According to r2SCAN meta-GGA, CSc2Si2W2 (space group C2/m) has an imaginary part of the interband dielectric function at 3 eV of 15 and an imaginary part of the interband dielectric function at 5 eV of 9.2.